* β-Ga2O3 in C2/m, Li on Ga's site next to interstitial H, charge 0, spin 1/2, on the Ga site with 4 O at a mean 1.84 Å, about C1 symmetry, nucleus: Li with 4 O at 1.79 to 2.01 Å, part of the defect, 1.9 Å from the atom with the most spin: HSE a_iso(⁷Li) -3.36 MHz, axial component b of the ⁷Li hyperfine tensor (A∥ = A_iso + 2b) 2.99 MHz, Voronoi atomic spin population ρ -0.003 electrons, PAW-sphere p spin population of the atom -0.001 electrons
* B4 ZnO, Cu_Zn–Li_Zn, charge -1, spin 1/2, about Cs symmetry, nucleus: Li with 4 O at 1.96 to 2.03 Å, part of the defect, 3.12 Å from the atom with the most spin: HSE a_iso(⁷Li) 0.01 MHz, axial component b of the ⁷Li hyperfine tensor (A∥ = A_iso + 2b) 1.00 MHz, ⁷Li quadrupolar coupling constant CQ -0.03 MHz, Voronoi atomic spin population ρ 0.001 electrons